Simulation summary

| Formula | Symmetry | System | Functional | CBM depth below vacuum [eV] |
|---|---|---|---|---|
| Mo3TlTe3 | P63/m | (0001) surface, 9.1 Å film | DFT (PBEsol) | 4.36 |
| AlInGa4P4As2 | Cm | (010) surface, 17.8 Å film | PBE+D3(BJ) | 4.35 |